Simulation summary

LiF(100) slab, ligand transfer F* + AlCl2(CH3) → Cl* + AlFCl(CH3), which hands Cl to a top Li atom (originally bonded to 5 F), cell area 1.18 nm²
functional: r²SCAN+rVV10
Bader charge of the reacting F atom at the transition state: -0.93 e
Bader charge of the reacting Al atom at the transition state: 2.49 e
Bader charge of the reacting Cl atom at the transition state: -0.87 e

HfF₄(100) slab, ligand transfer F* + SiI4 → I* + SiFI3, which hands I to a top Hf atom (originally bonded to 6 F), cell area 1.52 nm²
functional: r²SCAN+rVV10
Bader charge of the reacting F atom at the transition state: -0.87 e
Bader charge of the reacting Si atom at the transition state: 2.03 e
Bader charge of the reacting I atom at the transition state: -0.42 e